{"formula": "ScZr2Rh4Zn", "sg": "R-3m", "xc": "PET-MAD-S 1.6 (machine-learned potential)", "average volume per atom [Å³ per atom]": 16.2}
{"formula": "In7P3As3Sb", "sg": "Imm2", "case": "+2.25% shear strain between [100] and [001]", "xc": "evGW@r2SCAN", "calculated direct gap Eg,dir [eV]": 0.603}
{"formula": "Sb2S2Se", "sg": "Immm", "xc": "PET-OMat-S (machine-learned potential)", "lowest ω_opt(Γ) (< 0 if imaginary) [cm-1]": -97.64}
{"formula": "Hg2ZnSTe2", "sg": "I-4m2", "xc": "vdW-DF2", "ΔEf [eV/atom]": -0.30}
{"formula": "MnTiVSe4", "sg": "Cm", "case": "magnetic configuration: parallel", "xc": "DFT-r2SCAN", "remark": "doubtful: the run may have ended in a false, metastable or unconverged electronic or spin state", "magnetic moment [μB/atom]": 0.58}
{"formula": "Ni2Cu4SnSb7", "sg": "Pm", "xc": "WC", "electronic density of states near the Fermi level (within about 0.4 eV) [states/eV per atom]": 0.434}
{"formula": "magnesium metaniobate (MgNb2O6)", "sg": "P-31m", "case": "lattice fixed to that of MgV2O6", "xc": "DFT-r2SCAN", "remark": "doubtful: two programs disagree under PBEsol", "orientationally averaged effective hole mass (harmonic average) [m₀]": 1.536}
{"formula": "BaPdPb3", "sg": "I4mm", "xc": "DFT-r2SCAN", "remark": "doubtful", "electronic density of states near the Fermi level (within about 0.2 eV) [states/eV per atom]": 0.360}
{"formula": "Li2AgAsI6", "sg": "R-3", "case": "at 4 GPa", "xc": "TASK", "calculated bandgap [eV]": 2.36}
{"formula": "NaAg2AlCl6", "sg": "R3", "xc": "DFT-PBEsol", "Debye temperature from elastic wave velocities [K]": 198.4}
{"formula": "CrTiN2", "sg": "Cm", "xc": "DFT-PBEsol", "ΔEf [eV/atom]": -1.20}
{"formula": "ScTa2In3", "sg": "Cmmm", "xc": "MGGAC", "electronic density of states near the Fermi level (within about 0.2 eV) [states/eV per atom]": 0.526}